{"formula": "Ga2TeS2", "sg": "I41md", "xc": "Boltzmann equation in r2SCAN", "lattice thermal conductivity anisotropy ratio κ_max/κ_min at 300 K (BTE, r2SCAN)": 1.05, "lattice thermal conductivity along the least conductive direction at 300 K (BTE, r2SCAN) [W/m-K]": 4.31, "r2SCAN average phonon linewidth-to-frequency ratio at 300 K [%]": 1.1, "direction-averaged lattice contribution to the thermal conductivity at 300 K from Boltzmann transport theory at the r2SCAN level [W/m-K]": 4.38}
{"formula": "La1 Mn1 O6 Sb1 Sr1", "sg": "Pc", "xc": "Boltzmann equation in r2SCAN", "remark": "without scattering by spins", "lattice thermal conductivity anisotropy ratio κ_max/κ_min at 300 K (BTE, r2SCAN)": 1.29, "lattice thermal conductivity along the least conductive direction at 300 K (BTE, r2SCAN) [W/m-K]": 2.87, "mean phonon thermal conductivity at 300 K calculated with the r2SCAN functional [W/m-K]": 3.3}
{"formula": "In1 Pt2 Se3", "sg": "P-3m1", "xc": "Boltzmann equation in r2SCAN+rVV10", "remark": "without scattering by electrons; metallic, and in good metals electrons carry most of the heat; the lattice part leaves out scattering by electrons, so may be too high", "lattice thermal conductivity anisotropy ratio κ_max/κ_min at 300 K (BTE, r2SCAN)": 2.32, "lattice thermal conductivity along the least conductive direction at 300 K (BTE, r2SCAN) [W/m-K]": 1.47, "direction-averaged lattice thermal conductivity κL at 300 K from dispersion-corrected r2SCAN [W/m-K]": 2.77}
{"formula": "Cu3 S4 V1", "sg": "P-43m", "xc": "Boltzmann equation in r2SCAN", "lattice thermal conductivity anisotropy ratio κ_max/κ_min at 300 K (BTE, r2SCAN)": 1.00, "lattice thermal conductivity along the least conductive direction at 300 K (BTE, r2SCAN) [W/m-K]": 8.62, "average phonon linewidth-to-frequency ratio at 300 K from the Boltzmann transport equation with r2SCAN [%]": 1.73, "mean phonon thermal conductivity at 300 K calculated with the r2SCAN functional [W/m-K]": 8.62}
{"formula": "Bi2 Ca1 Te4", "sg": "R-3m", "xc": "Boltzmann equation in r2SCAN+rVV10", "lattice thermal conductivity anisotropy ratio κ_max/κ_min at 300 K (BTE, r2SCAN)": 3.25, "lattice thermal conductivity along the least conductive direction at 300 K (BTE, r2SCAN) [W/m-K]": 0.84, "mean phonon Γ/ω (r2SCAN+vdW, 300 K) [%]": 1.6, "direction-averaged lattice contribution to the thermal conductivity at 300 K from Boltzmann transport theory at the r2SCAN level [W/m-K]": 2.11}
{"formula": "Cd1 Mg4 Te5", "sg": "P3m1", "xc": "Boltzmann equation in r2SCAN+rVV10", "lattice thermal conductivity anisotropy ratio κ_max/κ_min at 300 K (BTE, r2SCAN)": 1.68, "lattice thermal conductivity along the least conductive direction at 300 K (BTE, r2SCAN) [W/m-K]": 3.95, "mean phonon Γ/ω (r2SCAN+vdW, 300 K) [%]": 1.2, "direction-averaged lattice contribution to the thermal conductivity at 300 K from Boltzmann transport theory at the r2SCAN level [W/m-K]": 5.74}
{"formula": "Mg2 O3 V1", "sg": "P-3m1", "xc": "Boltzmann equation in r2SCAN", "remark": "without scattering by spins", "lattice thermal conductivity anisotropy ratio κ_max/κ_min at 300 K (BTE, r2SCAN)": 1.32, "lattice thermal conductivity along the least conductive direction at 300 K (BTE, r2SCAN) [W/m-K]": 25.15, "mean phonon thermal conductivity at 300 K calculated with the r2SCAN functional [W/m-K]": 30.51}
{"formula": "Be1 S4 Zn3", "sg": "R3m", "xc": "Boltzmann equation in r2SCAN", "lattice thermal conductivity anisotropy ratio κ_max/κ_min at 300 K (BTE, r2SCAN)": 1.15, "lattice thermal conductivity along the least conductive direction at 300 K (BTE, r2SCAN) [W/m-K]": 16.82, "r2SCAN average phonon linewidth-to-frequency ratio at 300 K [%]": 1.2, "direction-averaged lattice contribution to the thermal conductivity at 300 K from Boltzmann transport theory at the r2SCAN level [W/m-K]": 18.48}
{"formula": "Y2Mn2O7", "sg": "Fd-3m", "xc": "Boltzmann equation in r2SCAN", "remark": "without scattering by spins", "lattice thermal conductivity anisotropy ratio κ_max/κ_min at 300 K (BTE, r2SCAN)": 1.00, "lattice thermal conductivity along the least conductive direction at 300 K (BTE, r2SCAN) [W/m-K]": 5.42, "direction-averaged lattice contribution to the thermal conductivity at 300 K from Boltzmann transport theory at the r2SCAN level [W/m-K]": 5.42, "mean phonon thermal conductivity κph at 300 K and 20 nm grain size calculated with the r2SCAN functional [W/m-K]": 2.43}
{"formula": "As4 Be1 Sn2 Zn1", "sg": "I-4", "xc": "Boltzmann equation in r2SCAN", "lattice thermal conductivity anisotropy ratio κ_max/κ_min at 300 K (BTE, r2SCAN)": 1.16, "lattice thermal conductivity along the least conductive direction at 300 K (BTE, r2SCAN) [W/m-K]": 16.63, "r2SCAN average phonon linewidth-to-frequency ratio at 300 K [%]": 0.4, "direction-averaged lattice contribution to the thermal conductivity at 300 K from Boltzmann transport theory at the r2SCAN level [W/m-K]": 18.39}
{"formula": "Cd1 Hg3 Te4", "sg": "P-43m", "xc": "Boltzmann equation in r2SCAN+rVV10", "remark": "without scattering by electrons", "lattice thermal conductivity anisotropy ratio κ_max/κ_min at 300 K (BTE, r2SCAN)": 1.00, "lattice thermal conductivity along the least conductive direction at 300 K (BTE, r2SCAN) [W/m-K]": 0.57, "direction-averaged lattice thermal conductivity κL at 300 K from dispersion-corrected r2SCAN [W/m-K]": 0.57}
{"formula": "Y2PbTe", "sg": "I41/amd", "xc": "Boltzmann equation in r2SCAN+rVV10", "remark": "without scattering by electrons; metallic, and in good metals electrons carry most of the heat; the lattice part leaves out scattering by electrons, so may be too high", "lattice thermal conductivity anisotropy ratio κ_max/κ_min at 300 K (BTE, r2SCAN)": 1.98, "lattice thermal conductivity along the least conductive direction at 300 K (BTE, r2SCAN) [W/m-K]": 9.45, "direction-averaged lattice thermal conductivity κL at 300 K from dispersion-corrected r2SCAN [W/m-K]": 15.6}
{"formula": "As1 Cu1 Ga2 Te2", "sg": "I-4m2", "xc": "Boltzmann equation in r2SCAN+rVV10", "lattice thermal conductivity anisotropy ratio κ_max/κ_min at 300 K (BTE, r2SCAN)": 1.62, "lattice thermal conductivity along the least conductive direction at 300 K (BTE, r2SCAN) [W/m-K]": 9.88, "mean phonon Γ/ω (r2SCAN+vdW, 300 K) [%]": 0.7, "direction-averaged lattice contribution to the thermal conductivity at 300 K from Boltzmann transport theory at the r2SCAN level [W/m-K]": 13.97}
{"formula": "Dy3CrO6", "sg": "R-3", "xc": "Boltzmann equation in r2SCAN", "remark": "without scattering by spins", "lattice thermal conductivity anisotropy ratio κ_max/κ_min at 300 K (BTE, r2SCAN)": 1.24, "lattice thermal conductivity along the least conductive direction at 300 K (BTE, r2SCAN) [W/m-K]": 10.43, "direction-averaged lattice contribution to the thermal conductivity at 300 K from Boltzmann transport theory at the r2SCAN level [W/m-K]": 12.11, "mean phonon thermal conductivity κph at 300 K and 20 nm grain size calculated with the r2SCAN functional [W/m-K]": 2.72}
{"formula": "O1 V8", "sg": "P42/mnm", "xc": "Boltzmann equation in r2SCAN+rVV10", "remark": "without scattering by electrons; metallic, and in good metals electrons carry most of the heat; the lattice part leaves out scattering by electrons, so may be too high", "lattice thermal conductivity anisotropy ratio κ_max/κ_min at 300 K (BTE, r2SCAN)": 1.98, "lattice thermal conductivity along the least conductive direction at 300 K (BTE, r2SCAN) [W/m-K]": 31.03, "direction-averaged lattice contribution to the thermal conductivity at 300 K from Boltzmann transport theory at the r2SCAN level [W/m-K]": 41.15, "mean phonon thermal conductivity κph at 300 K and 20 nm grain size calculated using r2SCAN with van der Waals corrections [W/m-K]": 11.18}
{"formula": "Cr2 O4 Si1", "sg": "Fddd", "xc": "Boltzmann equation in r2SCAN+rVV10", "remark": "without scattering by spins", "lattice thermal conductivity anisotropy ratio κ_max/κ_min at 300 K (BTE, r2SCAN)": 3.02, "lattice thermal conductivity along the least conductive direction at 300 K (BTE, r2SCAN) [W/m-K]": 7.86, "direction-averaged lattice contribution to the thermal conductivity at 300 K from Boltzmann transport theory at the r2SCAN level [W/m-K]": 16.69}
{"formula": "Cu6Zn3Sn3Se4S8", "sg": "Cm", "xc": "Boltzmann equation in r2SCAN", "lattice thermal conductivity anisotropy ratio κ_max/κ_min at 300 K (BTE, r2SCAN)": 1.29, "lattice thermal conductivity along the least conductive direction at 300 K (BTE, r2SCAN) [W/m-K]": 5.96, "r2SCAN average phonon linewidth-to-frequency ratio at 300 K [%]": 2.3, "direction-averaged lattice contribution to the thermal conductivity at 300 K from Boltzmann transport theory at the r2SCAN level [W/m-K]": 6.79}
{"formula": "HfMoN2", "sg": "Pnma", "xc": "Boltzmann equation in r2SCAN", "remark": "without scattering by electrons; metallic, and in good metals electrons carry most of the heat; the lattice part leaves out scattering by electrons, so may be too high", "lattice thermal conductivity anisotropy ratio κ_max/κ_min at 300 K (BTE, r2SCAN)": 2.30, "lattice thermal conductivity along the least conductive direction at 300 K (BTE, r2SCAN) [W/m-K]": 9.57, "direction-averaged lattice contribution to the thermal conductivity at 300 K from Boltzmann transport theory at the r2SCAN level [W/m-K]": 13.82, "mean phonon thermal conductivity κph at 300 K and 20 nm grain size calculated with the r2SCAN functional [W/m-K]": 4.82}
{"formula": "Al1 Cd1 Sb1 Te1", "sg": "R3m", "xc": "Boltzmann equation in r2SCAN+rVV10", "lattice thermal conductivity anisotropy ratio κ_max/κ_min at 300 K (BTE, r2SCAN)": 1.40, "lattice thermal conductivity along the least conductive direction at 300 K (BTE, r2SCAN) [W/m-K]": 6.47, "mean phonon Γ/ω (r2SCAN+vdW, 300 K) [%]": 1.0, "direction-averaged lattice contribution to the thermal conductivity at 300 K from Boltzmann transport theory at the r2SCAN level [W/m-K]": 8.18}
{"formula": "Ir1 O6 Sc2", "sg": "P42/mnm", "xc": "Boltzmann equation in r2SCAN", "remark": "without scattering by spins", "lattice thermal conductivity anisotropy ratio κ_max/κ_min at 300 K (BTE, r2SCAN)": 1.06, "lattice thermal conductivity along the least conductive direction at 300 K (BTE, r2SCAN) [W/m-K]": 13.27, "mean phonon thermal conductivity at 300 K calculated with the r2SCAN functional [W/m-K]": 13.6}
{"formula": "S5 Sc4 Te1", "sg": "C2/m", "xc": "Boltzmann equation in r2SCAN", "remark": "without scattering by electrons", "lattice thermal conductivity anisotropy ratio κ_max/κ_min at 300 K (BTE, r2SCAN)": 3.11, "lattice thermal conductivity along the least conductive direction at 300 K (BTE, r2SCAN) [W/m-K]": 2.19, "mean phonon thermal conductivity at 300 K calculated with the r2SCAN functional [W/m-K]": 4.26}
{"formula": "Mo1 N2 Y1", "sg": "Pnma", "xc": "Boltzmann equation in r2SCAN", "remark": "without scattering by electrons; metallic, and in good metals electrons carry most of the heat; the lattice part leaves out scattering by electrons, so may be too high", "lattice thermal conductivity anisotropy ratio κ_max/κ_min at 300 K (BTE, r2SCAN)": 1.77, "lattice thermal conductivity along the least conductive direction at 300 K (BTE, r2SCAN) [W/m-K]": 18.64, "direction-averaged lattice contribution to the thermal conductivity at 300 K from Boltzmann transport theory at the r2SCAN level [W/m-K]": 24.27, "mean phonon thermal conductivity κph at 300 K and 20 nm grain size calculated with the r2SCAN functional [W/m-K]": 7.25}
{"formula": "Ba1 Bi2 Mn2", "sg": "P-3m1", "xc": "Boltzmann equation in r2SCAN", "remark": "without scattering by spins", "lattice thermal conductivity anisotropy ratio κ_max/κ_min at 300 K (BTE, r2SCAN)": 1.17, "lattice thermal conductivity along the least conductive direction at 300 K (BTE, r2SCAN) [W/m-K]": 4.18, "mean phonon thermal conductivity at 300 K calculated with the r2SCAN functional [W/m-K]": 4.65}
{"formula": "Mg3 S2 Se1", "sg": "Cc", "xc": "Boltzmann equation in r2SCAN+rVV10", "lattice thermal conductivity anisotropy ratio κ_max/κ_min at 300 K (BTE, r2SCAN)": 1.21, "lattice thermal conductivity along the least conductive direction at 300 K (BTE, r2SCAN) [W/m-K]": 11.58, "average phonon linewidth-to-frequency ratio at 300 K from the Boltzmann transport equation with r2SCAN [%]": 0.70, "direction-averaged lattice thermal conductivity κL at 300 K from dispersion-corrected r2SCAN [W/m-K]": 12.82}